Calculated properties

RPBE on r2SCAN+rVV10 geometries run on wurtzite-type Ga0.67Sc0.33N(0001) layer contacted on both sides by grounded CoAl(110) electrodes, 8 cation layers, cation-ordered alloy with the minority species in zigzag chains, CsCl-structured CoAl strained into lattice match with the film, sharp-interface monodomain model (remark: the same calculation in HSE06 missed its lab check; the electrode is strained by up to 6.6%) finished: conduction-band offset from the electrode Fermi level (P away from the interface) = 1.07 eV, electron barrier Φ_e at the interface with positive bound polarization charge = 1.79 eV, hole Schottky barrier height with polarization pointing away from the interface = 2.12 eV, hole Schottky barrier height with polarization pointing toward the interface = 1.40 eV
LDA on r2SCAN+rVV10 geometries run on short-circuited VN(111)/GaN(0001)/VN(111) capacitor with a wurtzite film and N-terminated electrodes, t_FE = 8 cation layers, VN (rock salt) strained to the FE, abrupt interfaces, single domain (remark: the same calculation in HSE06 missed its lab check; an electrode reconstructed; sensitive to spin; in GaN, electron barriers came out too high and hole barriers too low) finished: conduction-band offset from the electrode Fermi level (P away from the interface) = 0.72 eV, electron barrier Φ_e at the interface with positive bound polarization charge = 0.95 eV, hole Schottky barrier height with polarization pointing away from the interface = 1.26 eV, hole Schottky barrier height with polarization pointing toward the interface = 1.02 eV
RPBE on r2SCAN+rVV10 geometries run on wurtzite Al0.86Sc0.14N(0001) capacitor with Ti(0001) electrodes under short-circuit boundary conditions, 8 cation planes across the film, ordered cation sublattice with zigzag chains of the minority species, film's in-plane lattice imposed on hcp Ti, no domain walls (remark: the same calculation in HSE06 missed its lab check; an interface reacted) finished: conduction-band offset from the electrode Fermi level (P away from the interface) = 0.70 eV, electron barrier Φ_e at the interface with positive bound polarization charge = 1.72 eV, hole Schottky barrier height with polarization pointing away from the interface = 2.83 eV, hole Schottky barrier height with polarization pointing toward the interface = 1.81 eV
RPBE on r2SCAN+rVV10 geometries run on polar o-phase (Pca21) Hf0.5Zr0.5O2 (111) layer between two grounded Pt (111) contacts, 6 cation planes thick, ordered alloy, fcc Pt strained to fit the film, abrupt single-domain model, polarization counted from cubic fluorite, with Si in place of all the outermost cations at its top interface, polarized toward the top interface (remark: the same calculation in HSE06 missed its lab check; an electrode reconstructed; rough, as the potential in the film isn't linear) finished: conduction-band offset from the electrode Fermi level (P away from the interface) = 1.99 eV, electron barrier Φ_e at the interface with positive bound polarization charge = 1.61 eV, hole Schottky barrier height with polarization pointing away from the interface = 2.09 eV, hole Schottky barrier height with polarization pointing toward the interface = 2.47 eV
HSE06 band edges on the r2SCAN+rVV10 line-up run on a shorted capacitor of wurtzite Al0.67Sc0.33N (0001) between Ni(111) electrodes, 8 cation planes thick, ordered alloy with zigzag chains of the rarer cation, fcc Ni strained to fit the film, abrupt single-domain model (remark: this method missed its lab check) finished: conduction-band offset from the electrode Fermi level (P away from the interface) = 1.91 eV, electron barrier Φ_e at the interface with positive bound polarization charge = 1.98 eV, hole Schottky barrier height with polarization pointing away from the interface = 2.29 eV, hole Schottky barrier height with polarization pointing toward the interface = 2.23 eV
RPBE on r2SCAN+rVV10 geometries run on short-circuited Rh(001)/PbZr0.5Ti0.5O3(001)/Rh(001) capacitor with a tetragonal P4mm film, film of 17 cation planes with (Zr,Ti)O2 termination, ordered alloy, fcc Rh strained to match the film, sharp interfaces with a single domain (remark: the same calculation in HSE06 missed its lab check; the electrode is strained by up to 6.0%) finished: conduction-band offset from the electrode Fermi level (P away from the interface) = 1.26 eV, electron barrier Φ_e at the interface with positive bound polarization charge = 0.35 eV, hole Schottky barrier height with polarization pointing away from the interface = 1.24 eV, hole Schottky barrier height with polarization pointing toward the interface = 2.15 eV
PBEsol with a finer k-mesh on r2SCAN+rVV10 geometries run on short-circuited Pt(111)/wurtzite Al0.67Sc0.33N(0001)/Pt(111) capacitor, 8 cation planes thick, ordered alloy with zigzag chains of the rarer cation, fcc Pt strained to fit the film, abrupt single-domain model, with Ga in place of all the outermost cations at its top interface, polarized toward the top interface (remark: the same calculation in HSE06 missed its lab check) finished: conduction-band offset from the electrode Fermi level (P away from the interface) = 1.46 eV, electron barrier Φ_e at the interface with positive bound polarization charge = 1.91 eV, hole Schottky barrier height with polarization pointing away from the interface = 1.34 eV, hole Schottky barrier height with polarization pointing toward the interface = 0.89 eV
TASK on r2SCAN+rVV10 geometries run on a shorted capacitor of polar (Pca21) Hf0.5Zr0.5O2 (001) between Mo(110) electrodes, 8 cation planes thick, ordered alloy, bcc Mo strained to fit the film, abrupt single-domain model, polarization counted from cubic fluorite, with Ru in place of the metal of the electrode's first plane at its top interface, polarized toward the top interface (remark: the same calculation in HSE06 missed its lab check; an electrode reconstructed) finished: conduction-band offset from the electrode Fermi level (P away from the interface) = 2.06 eV, electron barrier Φ_e at the interface with positive bound polarization charge = 2.99 eV, hole Schottky barrier height with polarization pointing away from the interface = 3.31 eV, hole Schottky barrier height with polarization pointing toward the interface = 2.37 eV
HSE06 band edges on the r2SCAN+rVV10 line-up run on orthorhombic (Pca2_1) ZrO2(001) ferroelectric capacitor with W(110) electrodes at zero bias, 8 cation planes thick, bcc W strained to fit the film, abrupt single-domain model, polarization counted from cubic fluorite, with 1/2 O added for each outermost cation at its top interface, polarized toward the top interface (remark: this method missed its lab check) finished: conduction-band offset from the electrode Fermi level (P away from the interface) = 1.94 eV, electron barrier Φ_e at the interface with positive bound polarization charge = 1.67 eV, hole Schottky barrier height with polarization pointing away from the interface = 3.62 eV, hole Schottky barrier height with polarization pointing toward the interface = 3.89 eV
LDA on r2SCAN+rVV10 geometries run on short-circuited asymmetric capacitor of tetragonal PbTiO3 (001) (P4mm) on SrRuO3(001) with SrO termination, topped by Pd(001), film of 17 cation planes, TiO2-terminated on both sides, cubic SrRuO3 perovskite and fcc palladium adopting the film's in-plane lattice, abrupt single-domain model, polarized away from the top interface (remark: the same calculation in HSE06 missed its lab check; carriers spilled into the film in r2SCAN+rVV10, so barriers and fields reflect a pinned band edge, not the interface) finished: conduction-band offset from the electrode Fermi level (P away from the interface) = 0.74 eV, electron barrier Φ_e at the interface with positive bound polarization charge = -0.35 eV, hole Schottky barrier height with polarization pointing away from the interface = 0.84 eV, hole Schottky barrier height with polarization pointing toward the interface = 1.93 eV
PBEsol with a finer k-mesh on r2SCAN+rVV10 geometries run on a shorted capacitor of wurtzite Al0.86B0.14N (0001) between Mo-ended MoN(0001) electrodes, 8 cation planes thick, ordered alloy with zigzag chains of the rarer cation, NiAs-type MoN strained to fit the film, single domain (remark: the same calculation in HSE06 missed its lab check; the electrode is strained by up to 6.4%; an interface reacted) finished: conduction-band offset from the electrode Fermi level (P away from the interface) = 1.97 eV, electron barrier Φ_e at the interface with positive bound polarization charge = 2.16 eV, hole Schottky barrier height with polarization pointing away from the interface = 2.45 eV, hole Schottky barrier height with polarization pointing toward the interface = 2.26 eV
TASK on r2SCAN+rVV10 geometries run on a shorted capacitor of tetragonal (P4mm) BaTiO3 (001) between Pt(001) electrodes, 17 cation planes thick, ending in BaO, fcc Pt strained to fit the film, abrupt single-domain model, with Ca in place of all the outermost cations at its top interface, polarized away from the top interface (remark: the same calculation in HSE06 missed its lab check) finished: conduction-band offset from the electrode Fermi level (P away from the interface) = 1.12 eV, electron barrier Φ_e at the interface with positive bound polarization charge = 1.36 eV, hole Schottky barrier height with polarization pointing away from the interface = 1.51 eV, hole Schottky barrier height with polarization pointing toward the interface = 1.27 eV
PBEsol on r2SCAN+rVV10 geometries run on (001)-oriented o-Hf0.5Zr0.5O2 (Pca2_1) between two shorted LaNiO3(001) electrodes terminated by NiO2 planes, 8 cation planes thick, ordered alloy, cubic perovskite LaNiO3 strained to fit the film, abrupt single-domain model, polarization counted from cubic fluorite (remark: the same calculation in HSE06 missed its lab check; the electrode is strained by up to 6.2%; an electrode reconstructed; a band edge is near the Fermi level in r2SCAN+rVV10, so carriers may spill into the film) finished: conduction-band offset from the electrode Fermi level (P away from the interface) = 3.90 eV, electron barrier Φ_e at the interface with positive bound polarization charge = 3.88 eV, hole Schottky barrier height with polarization pointing away from the interface = 0.14 eV, hole Schottky barrier height with polarization pointing toward the interface = 0.16 eV
RPBE on r2SCAN+rVV10 geometries run on a shorted capacitor of wurtzite Al0.86Sc0.14N (0001) between MoSi2(110) electrodes, 8 cation planes thick, ordered alloy with zigzag chains of the rarer cation, tetragonal MoSi2 strained to fit the film, abrupt single-domain model (remark: the same calculation in HSE06 missed its lab check; the electrode is strained by up to 7.5%; an electrode reconstructed) finished: conduction-band offset from the electrode Fermi level (P away from the interface) = 1.61 eV, electron barrier Φ_e at the interface with positive bound polarization charge = 1.86 eV, hole Schottky barrier height with polarization pointing away from the interface = 2.01 eV, hole Schottky barrier height with polarization pointing toward the interface = 1.75 eV
LDA on r2SCAN+rVV10 geometries run on a shorted capacitor of polar (Pca21) Hf0.5Zr0.5O2 (001) between RuAl(110) electrodes, 8 cation planes thick, ordered alloy, CsCl-type RuAl strained to fit the film, abrupt single-domain model, polarization counted from cubic fluorite, with 1/2 O removed and 1/2 F added for each outermost cation at its top interface, polarized away from the top interface (remark: the same calculation in HSE06 missed its lab check) finished: conduction-band offset from the electrode Fermi level (P away from the interface) = 1.23 eV, electron barrier Φ_e at the interface with positive bound polarization charge = 1.39 eV, hole Schottky barrier height with polarization pointing away from the interface = 2.77 eV, hole Schottky barrier height with polarization pointing toward the interface = 2.61 eV
LDA on r2SCAN+rVV10 geometries run on ferroelectric Pca2_1 Hf0.5Zr0.5O2(001) film sandwiched between O-terminated RuO2(100) electrodes under short-circuit conditions, 8 cation planes thick, ordered alloy, rutile RuO2 strained to fit the film, abrupt single-domain model, polarization counted from cubic fluorite, with 1 O added for each outermost cation at its top interface, polarized away from the top interface (remark: the same calculation in HSE06 missed its lab check; sensitive to spin) finished: conduction-band offset from the electrode Fermi level (P away from the interface) = 3.37 eV, electron barrier Φ_e at the interface with positive bound polarization charge = 1.68 eV, hole Schottky barrier height with polarization pointing away from the interface = 0.62 eV, hole Schottky barrier height with polarization pointing toward the interface = 2.31 eV
TASK on r2SCAN+rVV10 geometries run on Hf0.5Zr0.5O2(001) thin-film capacitor (monoclinic P21/c phase, Ir(110) electrodes, short-circuited), 8 cation planes thick, ordered alloy, clamped to the polar phase's lattice, twofold axis a along the polar phase's long axis, fcc Ir strained to fit the film, abrupt single-domain model (remark: the same calculation in HSE06 missed its lab check) finished: mean of the top- and bottom-electrode barrier heights for electrons = 2.54 eV, valence band offset to the electrode Fermi level, averaged over both interfaces = 2.62 eV
HSE06 band edges on the r2SCAN+rVV10 line-up run on short-circuited Ag(001)/PbTiO3(001)/Ag(001) capacitor with a tetragonal P4mm film, ferroelectric thickness 16 cation layers, lower face TiO2, upper face PbO, fcc silver contacts strained to match it, ideally abrupt interfaces, one domain, P toward the top contact after switching on its own from the opposite direction (remark: this method missed its lab check; the electrode is strained by up to 5.0%; sensitive to the k-mesh; a band edge is near the Fermi level in r2SCAN+rVV10, so carriers may spill into the film) finished: conduction-band offset from the electrode Fermi level (P away from the interface) = 1.52 eV, electron barrier Φ_e at the interface with positive bound polarization charge = 0.63 eV, hole Schottky barrier height with polarization pointing away from the interface = 1.37 eV, hole Schottky barrier height with polarization pointing toward the interface = 2.26 eV
RPBE on r2SCAN+rVV10 geometries run on IrAl(001)/KNbO3(001)/IrAl(001) capacitor (P4mm film, Ir-terminated electrodes) under short-circuit boundary conditions, 16 cation-plane slab terminated by NbO2 at the bottom and KO at the top, IrAl electrodes (CsCl structure type) strained in-plane to the film, abrupt interfaces, single domain, P up (away from the bottom interface) (remark: the same calculation in HSE06 missed its lab check; the electrode is strained by up to 6.1%; sensitive to the k-mesh; carriers spilled into the film in r2SCAN+rVV10, so barriers and fields reflect a pinned band edge, not the interface) finished: conduction-band offset from the electrode Fermi level (P away from the interface) = 0.06 eV, electron barrier Φ_e at the interface with positive bound polarization charge = -0.32 eV, hole Schottky barrier height with polarization pointing away from the interface = 1.58 eV, hole Schottky barrier height with polarization pointing toward the interface = 1.96 eV
HSE06 band edges on the r2SCAN+rVV10 line-up run on shorted Hf0.5Zr0.5O2-based FeCAP (Pca21 phase, (001) orientation) with CoSi2(001) electrodes terminated by silicon, 8 cation planes thick, ordered alloy, fluorite-type CoSi2 strained to fit the film, abrupt single-domain model, polarization counted from cubic fluorite, with 1 O added for each outermost cation at its top interface, polarized toward the top interface (remark: this method missed its lab check; the electrode is strained by up to 5.1%; an electrode reconstructed) finished: conduction-band offset from the electrode Fermi level (P away from the interface) = 1.89 eV, electron barrier Φ_e at the interface with positive bound polarization charge = 1.59 eV, hole Schottky barrier height with polarization pointing away from the interface = 3.86 eV, hole Schottky barrier height with polarization pointing toward the interface = 4.16 eV
PBEsol with a finer k-mesh on r2SCAN+rVV10 geometries run on a shorted capacitor of wurtzite Al0.67Sc0.33N (0001) between Mo(110) electrodes, 8 cation planes thick, ordered alloy with zigzag chains of the rarer cation, at -2% biaxial strain, bcc Mo strained to fit the film, abrupt single-domain model (remark: the same calculation in HSE06 missed its lab check; the electrode is strained by up to 6.3%) finished: conduction-band offset from the electrode Fermi level (P away from the interface) = 0.90 eV, electron barrier Φ_e at the interface with positive bound polarization charge = 1.50 eV, hole Schottky barrier height with polarization pointing away from the interface = 2.19 eV, hole Schottky barrier height with polarization pointing toward the interface = 1.59 eV
RPBE on r2SCAN+rVV10 geometries run on short-circuited TiN(111)/ZnO(0001)/TiN(111) capacitor with a wurtzite film and Ti-terminated electrodes, 8 cation layers thick, rock-salt TiN strained to match the film, single domain (remark: the same calculation in HSE06 missed its lab check; an interface reacted; sensitive to the k-mesh; carriers spilled into the film in r2SCAN+rVV10, so barriers and fields reflect a pinned band edge, not the interface) finished: conduction-band offset from the electrode Fermi level (P away from the interface) = -1.20 eV, electron barrier Φ_e at the interface with positive bound polarization charge = -0.77 eV, hole Schottky barrier height with polarization pointing away from the interface = 2.11 eV, hole Schottky barrier height with polarization pointing toward the interface = 1.68 eV
PBEsol on r2SCAN+rVV10 geometries run on ferroelectric Pca2_1 Hf0.5Zr0.5O2(001) film sandwiched between Ti-terminated TiN(111) electrodes under short-circuit conditions, 8 cation planes thick, ordered alloy, rock-salt TiN strained to fit the film, single domain, polarization counted from cubic fluorite, with Al in place of all the outermost cations and 1/2 O removed for each outermost cation at its top interface, polarized toward the top interface (remark: the same calculation in HSE06 missed its lab check; an interface reacted) finished: conduction-band offset from the electrode Fermi level (P away from the interface) = 0.73 eV, electron barrier Φ_e at the interface with positive bound polarization charge = 0.48 eV, hole Schottky barrier height with polarization pointing away from the interface = 3.29 eV, hole Schottky barrier height with polarization pointing toward the interface = 3.55 eV
LDA on r2SCAN+rVV10 geometries run on short-circuited IrO2(101)/ZnO(0001)/IrO2(101) capacitor with a wurtzite film and O-terminated electrodes, 8 cation planes thick, rutile IrO2 strained to fit the film, abrupt single-domain model (remark: the same calculation in HSE06 missed its lab check; sensitive to spin; a band edge is near the Fermi level in r2SCAN+rVV10, so carriers may spill into the film) finished: conduction-band offset from the electrode Fermi level (P away from the interface) = 0.32 eV, electron barrier Φ_e at the interface with positive bound polarization charge = -0.29 eV, hole Schottky barrier height with polarization pointing away from the interface = 0.44 eV, hole Schottky barrier height with polarization pointing toward the interface = 1.05 eV